First-principles data

Calculations on magnesium incorporated at one Si lattice site 1.9 Å beneath the PtSi(011) surface (Si-terminated) (indexed with b < a < c) with rev-vdW-DF2 yield a z(Mg) − z(top atoms of clean surface) of -2.05 Å, an off-centre displacement of the magnesium atom of 0.20 Å, a nearest Mg–Pt separation of 2.59 Å, a nearest Mg–Si separation of 2.78 Å, a Bader charge on Mg of 1.51 e and a maximum host-atom displacement Δr_max of 0.26 Å.